Simulation summary

According to DFT (r2SCAN), BiIr2Ti2Sb in Pm, No. 6 has a hole mass along the b-axis of 0.76 m₀, a hole effective mass m_h* at 10° from the (100) normal of 0.92 m₀ and an effective mass of holes at 10° to the c-axis of 1.2 m₀.